We ran HSE06-D3//r²SCAN+rVV10 on HBr adsorbed on hydroxylated hexagonal La2O3(0001), with 10.0 OH per nm² (coverage 0.83 per nm², intact) (remark: not checked against measurements; one of several forms of this termination; the surface is metastable, as it has a lower form; at best metastable, as a reacted form is lower in r2SCAN+rVV10) and found that its adsorption energy E_ads (negative = exothermic) is -0.38 eV.
When the gas-phase abstraction Rh(C2H4)2(acac) + CH3 → Rh(CH3C(O)CHC(CH2)O)(C2H4)2 + CH4 (acac: acetylacetonate) is calculated with PW6B95-D3(BJ)//ωB97X-D3(BJ) (remark: the same calculation in ωB97M-V missed its lab check on activation energies), the ΔH‡(298 K) relative to separated reactants on the doublet surface is 28.8 kJ mol⁻¹.
We ran PBEsol on rescaled r²SCAN geometries on an interstitial chlorine atom in AlOs (space group Pm-3m) (HCl and H₂ partial pressures of 1 bar each, compound formation neglected) (remark: not checked against measurements) and found that its log10 of the chlorine solubility (atoms per host atom) at 100 °C is -94.4, its log10 of the chlorine solubility (atoms per host atom) at 400 °C is -54.7 and its log10 of the chlorine solubility (atoms per host atom) at 800 °C is -36.2.
We ran r2SCAN on a Ga atom (bonded to 4 O; 3.51 Å from the defect) at interstitial H (charge -1; as H on metal; nearest metals Zn at 1.7 Å, In at 1.8 Å, Ga at 3.0 Å, Zn at 3.0 Å and Ga at 3.5 Å) in amorphous InGaZnO4 (cooled at 270 K/ps) (remark: such values missed their lab check; a learned potential made the glass; usually not the lowest form at this charge) and found that its ⁷¹Ga NMR quadrupolar coupling parameter C_Q is -22.2 MHz and its electric field gradient asymmetry parameter is 0.57.
We ran RPBE//rev-vdW-DF2 on the reaction AlClF(a) → AlF(a) + Cl(a) on Al-terminated γ-TiAl(110) (remark: this method puts whole depositions too far uphill) and found that its reaction energy E_rxn, non-interacting separate adsorbates is 0.39 eV.
We ran PBEsol on HSE06 geometries on a vacancy of O in HfO2 (space group Pca21) (charge -1, spin 1/2, on the O site with 4 Hf at a mean 2.18 Å, about C1 symmetry, nucleus: Hf with 6 O at 2.04 to 2.23 Å, 3.38 Å from the atom with the most spin) (remark: the electron may be partly the host's own) and found that its Voronoi atomic spin population ρ is 0.097 electrons.
When Cu on Ta's site in amorphous Ta50C25N25 (mean over sites) is calculated with PBEsol on r²SCAN geometries (remark: not checked against measurements; a learned potential made the glass; some hops differ from the host atom's; only 2 sites gave a value; sites were chosen for an easy hop of the host's atom), the defect-pair binding energy with a neighbouring V_Ta (positive: attractive, negative: repulsive) is 0.00 eV.
We ran one-shot HSE06 on r²SCAN+rVV10 orbitals and geometries on a freestanding rutile-type TiO₂ (P42/mnm) nanosheet with (001) faces and a thickness of 12 cation layers (clean surface) (remark: not checked against measurements; one-shot gaps come out too wide in this compound; the k-mesh can miss a band edge) and found that its electron affinity averaged over both surfaces is 2.84 eV and its calculated energy gap (counting any surface states) is 4.0 eV.